Calculated properties

Calculations on splitting of chemisorbed MoO2Cl into adsorbed MoOCl and an oxygen adatom on Si-terminated Mo3Si(110) with harmonic transition-state theory on optB88-vdW//rev-vdW-DF2 (remark: the same calculation in rev-vdW-DF2 missed its lab check on barriers; the barrier may be far too high, as the path may not begin at the reactant's lowest pose) yield a lg(k_fwd/s⁻¹) at 200 °C of 4.7, a lg(k_fwd/s⁻¹) at 300 °C of 6.2, a lg(k_fwd/s⁻¹) at 400 °C of 7.2 and a log10 of the reverse rate coefficient in s⁻¹ per surface site at 300 °C, for unit coverages of the reacting species of 6.8.
With rev-vdW-DF2, we obtain for the AbC AbC stacking configuration of the parallel HfSe2-on-ZrSe2 bilayer (sites lettered from the bottom, anions in capitals, strained to a common lattice) (remark: not checked against measurements) a valence band edge referenced to the upper vacuum level of -5.646 eV and a vacuum-aligned CBM (top-side vacuum reference) of -5.322 eV.
Calculations on MoOBr3* → MoOBr2* + Br* on Mo(110) precovered with 8.9 C/nm² (1.12 nm² cell) with rev-vdW-DF2 (remark: this method missed its lab check on clean surfaces' barriers; the surface itself rearranges; an adsorbed state may be short-lived; the layer has a lower arrangement that the search missed; may include a further rebuilding of the surface) yield an energy barrier for the surface reaction from the adsorbed initial state of 0.03 eV.
With transition-state theory on r²SCAN+rVV10, we obtain for the reaction Hf(NMe2)4 → C8H23HfN4* + H* (by C-H scission; Hf(NMe2)4 = tetrakis(dimethylamido)hafnium) at a full inhibitor layer of butanal (bound by butanal → C4H7O* + ½ H2; 3.8 per nm²) on bare Ru(0001) surface (1.57 nm² cell, gas at 10 Pa) (remark: not checked against measurements; with estimated vibrations) an Arrhenius activation energy of the surface reaction starting from the adsorbed state at 250 °C of 1.10 eV, a log10 of the forward prefactor in s⁻¹ at 250 °C, with the adsorbed state as the initial state of 8.6, a log10 of the forward rate constant from the adsorbed state (s⁻¹) at 250 °C of -1.9 and a log10 of the reaction probability at 250 °C of -14.8.
With PBEsol at r²SCAN's lattice, we obtain for a defect pair of a nitrogen substitutional on oxygen and a hydrogen interstitial defect (N_O–H_i) in orthorhombic HfO2 [Pca2_1] (charge -2, at a 4-fold site of O, C1 symmetry, local vibrational mode: the 3rd highest of 3) a ν_harm of 1039 cm^-1.
With PBE0-D3(BJ)//ωB97X-D3(BJ), we obtain for the gas-phase dissociative ionization e⁻ + WCl3Br2 → WCl2Br2⁺ + Cl + 2 e⁻ (remark: not checked against measurements) a 0 K thermochemical threshold energy of 10.65 eV.
With PBEsol + Boltzmann transport, we obtain for L12 Al3Lu(111) roughened by 0.5 monolayer of its own atoms on random lattice sites (mean of 2 samples, 120 Å² surface cell) (remark: the same calculation in r2SCAN missed its lab check on pure metals) a diffusivity of surface scattering, 1 - p (0 if perfectly specular) of 0.821 and a resistivity size-effect coefficient per surface, Δρ × t, thick-film limit of 17.39 μΩ cm nm.
Calculations on diffusion of the Si vacancy along the (101) twin boundary in MnP-type NiSi with RPBE (remark: not checked against measurements) yield an energy barrier to migration along [010] of 0.75 eV, an energy barrier to migration along [-101] of 0.69 eV, a lowest-direction migration energy relative to bulk of -0.19 eV and a migration barrier in the easiest direction minus the bulk's, plus the segregation energy of -0.11 eV.
With optB88-vdW//rev-vdW-DF2, we obtain for the conversion of Ta(CH3CH(CH2)CH3)(CH3)3Cl* to Ta(CH3)3Cl* plus CH3CH(CH2)CH3* on the Al3Ta(110) slab terminated by aluminum (remark: this method puts whole depositions too far uphill) a ΔE of reaction with adsorbates at infinite separation of -1.12 eV.
With B2GP-PLYP-D3(BJ)//ωB97X-D3(BJ), we obtain for gaseous PH2(NH2) (name: aminophosphine) (remark: not checked against measurements) a vertical IE of 9.77 eV and an adiabatic ionization energy of 8.42 eV.
With scalar-relativistic r²SCAN, we obtain for a neutral Si atom interacting with a neutral Pd atom in vacuum (lowest electronic state found, the interaction energy over the bare nuclei's repulsion) (remark: not checked against measurements) a screening function at r = 1.8 Å of -0.000441 and a screening function at r = 2 Å of -0.000737.
With r2SCAN, we obtain for 4H-SiC (P63mc) with Sb on 6.25% of the C sites (3.0×10²¹ cm⁻³) (periodic array of neutral dopants, site beside 4 Si (hexagonal), at the undoped r2SCAN lattice, a competing form, moved to the site beside 4 Si (quasi-cubic), site symmetry 3m) (remark: not checked against measurements) an energy above the ground-state defect configuration with 3m site symmetry of 0.15 eV, an average bond length around Sb of 2.289 Å, a smallest interatomic separation between Sb and its nearest neighbors (NN) of 2.286 Å, a longest bond distance from Sb to its first coordination shell of 2.299 Å and a Sb off-center displacement of 0.01 Å.
With DD-r²SCAN, we obtain for a lithium substitutional on magnesium (Li_Mg) in cubic MgO [Fm-3m] (in its lowest form at each charge) (remark: the supercell may bias an open shell's anisotropy; not checked against measurements) a minimum eigenvalue of the elastic dipole tensor P(q = +1), electron chemical potential at the VBM (positive for a defect that expands the host) of 1.3 eV, a middle principal elastic dipole moment at charge +1, Fermi level at VBM (sign convention: positive expands the crystal) of 3.8 eV and a maximum eigenvalue of the elastic dipole tensor Pij for q = +1 and EF = E_VBM (positive = expansive) of 4.0 eV.
With PBEsol, we obtain for hexagonal GaV2C [P6_3/mmc] (remark: not checked against measurements) a (ħω_p,a)² of 19.5 eV² and a ħ²ω_p² (Drude, E ∥ c) of 8.74 eV².
Calculations on one Ar atom in porous OSG (SiCOH) network of composition Si27C18O45H54 with three Si atoms for every two methyl groups (at one cell's lowest site, centred 2.83 Å from the nearest atom of the undisturbed glass, closest contact Ar to H 2.98 Å) with rev-vdW-DF2 on r²SCAN+rVV10 geometries (remark: not checked against measurements; the glass is a bond-switching model) yield a binding energy of the dissolved species in the host (free gas as zero, negative if bound) of -0.19 eV.
With HSE06-D3(BJ)//r²SCAN+rVV10, we obtain for the reaction O-H* + InMe3 → O-InMe2* + CH4 (first ligand exchange) on Si(100)-(2×1) with one Si–OH and one Si–H on every dimer (same-side OH ordering along the row) (1.18 nm² cell) (remark: not checked against measurements) a reactant adsorption energy (negative if bound) of -0.92 eV, a net energy change from isolated reactants to isolated products of -1.74 eV, a reaction energy from isolated reactants to adsorbed products (before desorption) of -1.93 eV and a gaseous product desorption energy of 0.18 eV.